crystal & symmetry & system & functional & remark & result & experiment \\
\hline
MnRh & Pm-3m & - & r²SCAN & - & ΔE_f -0.42 eV per atom & - \\
CaCo2Ni3P3 & Cmcm & - & r²SCAN & - & V/N 12.8 Å^3/atom & - \\
NaCrZrF7 & Cmcm & - & r2SCAN+U & the magnetic order is undecided & maximum local magnetic moment 3.12 Bohr magnetons; magnetization 0.00 T; energy by which FM order is favored over the best competing order 0.0 meV per magnetic atom & - \\
AlSiO2(PO4) & I222 & - & DD-r2SCANH & - & offset of the lowest direct gap above the band gap computed with DD-r²SCANH 0.10 eV & - \\
CsVCl3 & P6_3/mmc & - & constrained RPA (on PBEsol's bands without spin) & - & cRPA Hubbard U for the frontier d bands 4.3 eV; intra-atomic exchange parameter J_cRPA for the frontier d states 0.40 eV; U/W (cRPA, frontier d bands) 1.40; ratio of the intersite electron-transfer energy cost to the hopping-induced orbital broadening 5.41 & - \\
Cs2CdSnTe4 & I-42m & - & HSE & - & theoretical direct band gap 2.11 eV & - \\
PtSi2O6 & C2/m & - & r2SCAN+rVV10 & - & ΔE_f -2.15 eV per atom & - \\
RbCu3S3 & Pm-3n & - & r²SCAN & - & ΔE_f -0.60 eV per atom & - \\
B2 PdAl & Pm-3m & spin polarisation off & GGA-PBE & - & ΔE_f -0.86 eV per atom & PdAl (phase not stated): formation enthalpy -180 kJ/mol \\
Pd4Bi & I4/m & - & GGA-PBE & - & bulk modulus B 134 GPa & - \\
Tl2AgGaF6 & R-3 & - & r²SCAN & - & ρ_calc 7.33 g/cm3; energy above the convex hull of competing phases -23 meV per atom; cohesive energy per atom 3.75 eV per atom & - \\
thortveitite-type Mn2P2O7 & C2/m & - & r2SCAN+U & - & maximum local magnetic moment 4.26 Bohr magnetons; magnetization 0.00 T; energy by which FM order is favored over the best competing order -2.5 meV per magnetic atom & - \\
BaAgScTe3 & Cmcm & - & HSEsol & - & theoretical band-gap energy 0.93 eV & - \\
UNi2P2 & I4/mmm & - & GGA-PBE & - & maximum local magnetic moment 1.73 Bohr magnetons; magnetization 0.00 T; magnitude of the spin polarization at the Fermi level 0.0 %; energy by which FM order is favored over the best competing order -11 meV per magnetic atom & - \\
RbAgHgTe2 & I-4m2 & - & DD-r2SCANH with spin-orbit coupling & - & theoretical band-gap energy 0.90 eV & - \\
ThFe2B2 & I4/mmm & - & GGA-PBEsol & - & V/N 12.6 Å^3/atom & - \\
Ti2WN3 & P-62m & - & r²SCAN & - & bulk modulus B 318 GPa & - \\
TlNdS2 & R-3m & (0001) surface & r²SCAN & 4f levels left out & VBM depth below vacuum 4.59 eV & - \\
SrSiF6 & R-3 & - & GGA-PBE & - & V/N 16.9 Å^3/atom & - \\
CaAgI3 & P-3m1 & - & r2SCAN+rVV10 & - & ρ_calc 4.76 g/cm3; energy above the convex hull of competing phases 1 meV per atom; cohesive energy per atom 3.16 eV per atom & - \\
VPO3 & P-31c & - & r2SCAN+U & - & maximum local magnetic moment 2.35 Bohr magnetons; magnetization 0.61 T; energy by which FM order is favored over the best competing order 2 meV per magnetic atom & - \\
NiCo2Se2 & I4/mmm & - & r²SCAN & - & maximum local magnetic moment 1.96 Bohr magnetons; magnetization 0.58 T; magnitude of the spin polarization at the Fermi level 56 %; energy by which FM order is favored over the best competing order 4.9 meV per magnetic atom & - \\
NiRuF6 & R-3 & - & r2SCAN+rVV10 & - & maximum local magnetic moment 1.68 Bohr magnetons; magnetization 0.00 T & - \\
Ba3Ir4Tl4 & I-43m & - & r²SCAN & - & ΔE_f -0.22 eV per atom & - \\
MoBe (1 1 1) surface & Cmcm & - & r²SCAN & - & surface energy 3.30 J m⁻² & - \\
Zr3Nb2Rh3 & P6_3/mcm & - & GGA-PBE & - & magnetic moment 0.00 μB/atom & - \\
TiPdGe & P-62m & - & r²SCAN & - & ρ_calc 8.08 g/cm3; energy above the convex hull of competing phases 30 meV per atom; cohesive energy per atom 4.93 eV per atom; DOS at the Fermi level 0.36 per eV per atom & - \\
NaLi2Bi & Fm-3m & - & r2SCAN+rVV10 & - & magnetic moment 0.00 μB/atom & - \\
Li5Cu2C12 & P-3m1 & - & GGA-PBE & - & theoretical band-gap energy 0.00 eV & - \\
CaIn & Pm-3m & - & r²SCAN & - & bulk modulus B 38 GPa & - \\
Li2MgMnF6 & R3 & - & r2SCAN+U & - & ΔE_f -3.29 eV per atom & - \\
Ra2TeF2 & P-3m1 & - & r2SCANh & - & ΔE_f -3.21 eV per atom & - \\